[GGA-PBEsol] Sr3Fe2O5 (strontium iron oxide) in Immm, no. 71, (0 1 0)-oriented surface, slab thickness = 7.6 Å: mean nearest-neighbor separation = 2.053 Å, distance between the top and bottom atomic planes of the slab = 6.106 Å, smallest interatomic separation = 1.833 Å
[GGA-PBEsol] SrSnP (strontium tin phosphide) in P4/nmm, no. 129, (1 0 0)-oriented surface, slab thickness = 6.5 Å: mean nearest-neighbor separation = 2.621 Å, distance between the top and bottom atomic planes of the slab = 4.298 Å, smallest interatomic separation = 2.419 Å